crystal  method  calculated E$_{g}$^dir [eV]
palmierite-type Sr$_{3}$(PO$_{4}$)$_{2}$  HSE06 hybrid DFT  7.61